Calculated properties

Compound  Space group  Method  Real part of the dielectric function at 633 nm  Optical dielectric constant (imaginary part, 633 nm)
YPd4Sn3  Pm  r²SCAN  -8.1  17